Simulation summary

rev-vdW-DF2 gives TeAsBr (P21/m) an incompressibility of 24 GPa. PBEsol predicts that La3Cu2 (I4/mmm) has an a of 3.623 Å, a c lattice constant of 19.02 Å, a mass density of 7.236 g cm⁻³ and an average nearest-neighbor distance of 3.071 Å. PBEsol predicts that Al4PAsBiSb (Pm) (remark: doubtful: the gap is so narrow that the bands may be inverted) has a CBM effective mass of 0.10 m_0. SevenNet-0 (machine-learned potential) predicts that MnCr2SnO6 (R3) has a lowest ω_opt(Γ) (< 0 if imaginary) of 139.0 1/cm. r²SCAN+D3(BJ) gives Sn3S5Te (P3m1) a near-Fermi-level density of states (DOS, window half-width ≈ 0.2 eV) of 0.164 states/eV per atom. r²SCAN+SOC gives YI3 (yttrium(III) iodide) (P63/m) a computed direct band gap of 2.257 eV. HSE12s predicts that Ta4Ru2NiAl9 (P4mm) has a near-Fermi-level density of states (DOS, window half-width ≈ 0.4 eV) of 0.460 states/eV per atom. r2SCAN gives HfSi2 (hafnium disilicide) (P6222) (on the lattice of TiSi2) an average nearest-neighbor distance of 2.560 Å and a ⟨d⟩ from the Hf site to its 10 NNs of 2.666 Å. SevenNet-0 (machine-learned potential) gives K2ZnSnSe4 (I-42m) (remark: without LO-TO splitting) a highest Γ-point phonon frequency of 217 1/cm. r2SCAN predicts that RhCu2Al4 (Cmmm) (-1% biaxial strain in the (001) plane) has a largest Cu–ligand distance in the first coordination shell of 3.015 Å and a strain component in the direction normal to (001) of 0.826 %. r2SCAN predicts that Co3CuAl4 (P3m1) has a magnetic moment of 0.58 Bohr magnetons per atom. r²SCAN+SOC gives NbMo5N3 (P3m1) a near-Fermi-level density of states (DOS, window half-width ≈ 0.2 eV) of 0.519 states/eV per atom. BLYP predicts that IrAu5 (Cmmm) (remark: doubtful: it includes the strain energy of another functional's geometry) has a ΔHf of 0.34 eV/atom. HSE06 gives CoPdCu4Zn6 (I4/mmm) a ΔHf of -0.13 eV/atom. r2SCAN predicts that Mo2GaC (P-6m2) has a mass density of 8.696 g cm⁻³, an average nearest-neighbor distance of 2.316 Å, an a of 2.915 Å, a c lattice constant of 7.100 Å and a shortest interatomic distance involving Mo of 2.170 Å. In experiments on Mo2GaC (P63/mmc), the density is 8.79 g/cm³ (theoretical density from lattice parameters). PBEsol predicts that HfRuGe (P-6m2) has a Debye characteristic temperature from elastic data of 284.9 K.